Simulation summary

At the DFT (r2SCAN) level, Nd2Cu(SO4)2(TeO3)2 (space group P-1, triclinic) shows a ratio of bulk modulus to shear modulus of 1.73, a speed of sound (longitudinal) of 4.29 km s⁻¹, a shear-wave speed cs of 2.45 km s⁻¹, a mean sound speed of 2.72 km s⁻¹, a Debye temperature of 336 K and a minimal lattice thermal conductivity (k_min) of 0.88 W/m·K.
At the DFT (r2SCAN) level, KClF6 (space group R-3, rhombohedral) shows a ratio of bulk modulus to shear modulus of 1.89, a speed of sound (longitudinal) of 3.50 km s⁻¹, a shear-wave speed cs of 1.95 km s⁻¹, a mean sound speed of 2.17 km s⁻¹, a Debye temperature of 268 K and a minimal lattice thermal conductivity (k_min) of 0.71 W/m·K.
According to DFT (r2SCAN), Cd4Be3Si3O12Te (space group P-43n, cubic) has a ratio of bulk modulus to shear modulus of 2.77, a speed of sound (longitudinal) of 6.24 km s⁻¹, a shear-wave speed cs of 3.08 km s⁻¹, a mean sound speed of 3.46 km s⁻¹, a Debye temperature of 430 K and a minimal lattice thermal conductivity (k_min) of 1.2 W/m·K.
According to DFT (r2SCAN), Y6Pt2Al (space group Immm, orthorhombic) (remark: metallic, and in good metals electrons carry most of the heat) has a ratio of bulk modulus to shear modulus of 2.28, a speed of sound (longitudinal) of 3.98 km s⁻¹, a shear-wave speed cs of 2.09 km s⁻¹, a mean sound speed of 2.34 km s⁻¹, a Debye temperature of 234 K and a minimal lattice thermal conductivity (k_min) of 0.51 W/m·K.
At the DFT (r2SCAN) level, Ca4PdO6 (space group R-3c, rhombohedral) shows a ratio of bulk modulus to shear modulus of 1.98, a speed of sound (longitudinal) of 6.81 km s⁻¹, a shear-wave speed cs of 3.74 km s⁻¹, a mean sound speed of 4.17 km s⁻¹, a Debye temperature of 533 K and a minimal lattice thermal conductivity (k_min) of 1.5 W/m·K.
At the r2SCAN+rVV10 level, CdS2O3·2H2O (space group P21/c) shows a ratio of bulk modulus to shear modulus of 2.50, a speed of sound (longitudinal) of 4.06 km s⁻¹, a shear-wave speed cs of 2.08 km s⁻¹, a mean sound speed of 2.32 km s⁻¹, a Debye temperature of 308 K and a minimal lattice thermal conductivity (k_min) of 0.91 W/m·K.
According to DFT (r2SCAN), La2CoNi3Si4 (space group P-4m2, tetragonal) (remark: metallic, and in good metals electrons carry most of the heat) has a ratio of bulk modulus to shear modulus of 1.68, a speed of sound (longitudinal) of 5.87 km s⁻¹, a shear-wave speed cs of 3.38 km s⁻¹, a mean sound speed of 3.76 km s⁻¹, a Debye temperature of 441 K and a minimal lattice thermal conductivity (k_min) of 1.1 W/m·K.
At the DFT (r2SCAN) level, Y2PdCu3 (space group Pmm2) (remark: metallic, and in good metals electrons carry most of the heat) shows a ratio of bulk modulus to shear modulus of 4.51, a speed of sound (longitudinal) of 4.13 km s⁻¹, a shear-wave speed cs of 1.71 km s⁻¹, a mean sound speed of 1.93 km s⁻¹, a Debye temperature of 217 K and a minimal lattice thermal conductivity (k_min) of 0.60 W/m·K.
At the DFT (r2SCAN) level, Mg4PdAu2 (space group R-3m, rhombohedral) (remark: metallic, and in good metals electrons carry most of the heat) shows a ratio of bulk modulus to shear modulus of 2.22, a speed of sound (longitudinal) of 4.06 km s⁻¹, a shear-wave speed cs of 2.15 km s⁻¹, a mean sound speed of 2.41 km s⁻¹, a Debye temperature of 271 K and a minimal lattice thermal conductivity (k_min) of 0.66 W/m·K.
According to DFT (r2SCAN), GeF3 (space group R-3, rhombohedral) has a ratio of bulk modulus to shear modulus of 1.26, a speed of sound (longitudinal) of 3.27 km s⁻¹, a shear-wave speed cs of 2.03 km s⁻¹, a mean sound speed of 2.24 km s⁻¹, a Debye temperature of 279 K and a minimal lattice thermal conductivity (k_min) of 0.72 W/m·K.
At the DFT (r2SCAN) level, La2Ir4GaAs3 (space group P-4m2) (remark: metallic, and in good metals electrons carry most of the heat) shows a ratio of bulk modulus to shear modulus of 2.74, a speed of sound (longitudinal) of 4.50 km s⁻¹, a shear-wave speed cs of 2.23 km s⁻¹, a mean sound speed of 2.50 km s⁻¹, a Debye temperature of 281 K and a minimal lattice thermal conductivity (k_min) of 0.71 W/m·K.
At the r2SCAN+rVV10 level, BaCaMgBi2 (space group Cmc2_1, orthorhombic) shows a ratio of bulk modulus to shear modulus of 1.50, a speed of sound (longitudinal) of 3.31 km s⁻¹, a shear-wave speed cs of 1.96 km s⁻¹, a mean sound speed of 2.18 km s⁻¹, a Debye temperature of 199 K and a minimal lattice thermal conductivity (k_min) of 0.38 W/m·K.
At the DFT (r2SCAN) level, Y2Ru2Si2C (space group C2/m, monoclinic) (remark: metallic, and in good metals electrons carry most of the heat) shows a ratio of bulk modulus to shear modulus of 1.78, a speed of sound (longitudinal) of 6.17 km s⁻¹, a shear-wave speed cs of 3.50 km s⁻¹, a mean sound speed of 3.89 km s⁻¹, a Debye temperature of 453 K and a minimal lattice thermal conductivity (k_min) of 1.1 W/m·K.
According to DFT (r2SCAN), CuAuSn2 (space group P-3m1, trigonal) (remark: metallic, and in good metals electrons carry most of the heat) has a ratio of bulk modulus to shear modulus of 2.69, a speed of sound (longitudinal) of 3.65 km s⁻¹, a shear-wave speed cs of 1.82 km s⁻¹, a mean sound speed of 2.04 km s⁻¹, a Debye temperature of 221 K and a minimal lattice thermal conductivity (k_min) of 0.54 W/m·K.
At the r2SCAN+rVV10 level, HgCdTe2 (space group Cm, monoclinic) shows a ratio of bulk modulus to shear modulus of 3.30, a speed of sound (longitudinal) of 2.97 km s⁻¹, a shear-wave speed cs of 1.38 km s⁻¹, a mean sound speed of 1.55 km s⁻¹, a Debye temperature of 142 K and a minimal lattice thermal conductivity (k_min) of 0.30 W/m·K.
At the DFT (r2SCAN) level, Zn2SnGeN4 (space group I-4, tetragonal) shows a ratio of bulk modulus to shear modulus of 2.01, a speed of sound (longitudinal) of 6.63 km s⁻¹, a shear-wave speed cs of 3.63 km s⁻¹, a mean sound speed of 4.04 km s⁻¹, a Debye temperature of 521 K and a minimal lattice thermal conductivity (k_min) of 1.4 W/m·K.